Within HSE06 on r2SCAN geometries, a Zn atom (bonded to 4 O; 3.14 Å from the defect) at interstitial H (charge -1; as H on metal; nearest metals Zn at 1.6 Å, Ga at 2.0 Å, Zn at 3.0 Å, Zn at 3.1 Å and In at 3.2 Å) in amorphous InGaZnO<sub>4</sub> with a low mass density of 5.53 g cm⁻³ (remark: such values missed their lab check; a learned potential made the glass; usually not the lowest form at this charge) is found to have a ⁶⁷Zn quadrupolar coupling constant C_Q of 29.3 MHz.